First-principles data

Co1 Ni1 Si4 (R-3m, no. 166), -1% isotropic strain within the (0001) plane by DFT-PBEsol => density of states N(E) averaged over approximately EF ± 0.2 eV 0.176 states/eV per atom, elastic strain energy 3.150 meV per atom, average in-plane stress (σxx + σyy)/2 (tensile > 0) -4.002 GPa